DFT results

| crystal | space group | system | theory | result |
|---|---|---|---|---|
| CaLa2PtGe2 | Pnma | no spin | r2SCAN | volume 27 Å³ per atom |
| Ga$_{20}$In$_{16}$N$_{36}$:Sr (30 nm thick) | - | - | VASP (PBE+U) | level above the valence edge 0.7507 eV; barrier to electron capture 0.219 eV; log10 of the SRH lifetime -7.25 s; log10 of the internal quantum efficiency at 10 A/cm² 1.04 % |
| hexagonal AcGaGe | P6$_3$/mmc, #194 | - | r2SCAN | volume 25 Å³ per atom |
| hexagonal perovskite barium nickelate | - | - | r2SCAN | net magnetic moment 0.0 μB per atom |
| rhombohedral Ca$_2$BiBr | R-3m, #166 | - | r²SCAN+rVV10 | density 4.76 g/cm³; energy above competing phases 85 meV/atom; cohesive energy 3.59 eV/atom |
| KYTiO4 | Pnma | - | DD-r²SCANH with spin-orbit coupling | computed band gap 7.2 eV |
| monoclinic Hf$_2$Br$_6$Cl (001) | C2/m, #12 | against: TiO2 | r²SCAN+rVV10 | semilocal ionisation energy 4.75 eV; semilocal electron affinity 4.26 eV |
| orthorhombic LaCuAs$_2$ | Fmm2, #42 | - | r2SCAN | computed band gap 0.0 eV |
| tetragonal Zr$_2$Si$_2$AsTe | I4/mmm, #139 | - | r2SCAN | density 5.76 g/cm³; energy above competing phases 42 meV/atom; cohesive energy 5.16 eV/atom; states at Fermi level 0.28 per eV per atom |
| monoclinic TlInBr$_4$Cl$_2$ | C2, #5 | - | r²SCAN+rVV10 | density 4.86 g/cm³; energy above competing phases 20 meV/atom; cohesive energy 2.62 eV/atom |
| LaMg3 | Fm-3m | - | r2SCAN | density 3.33 g/cm³; energy above competing phases -24 meV/atom; cohesive energy 2.42 eV/atom; states at Fermi level 0.47 per eV per atom |
| K5AlS4 | I-4 | - | r2SCAN | density 1.85 g/cm³; cohesive energy 3.34 eV/atom |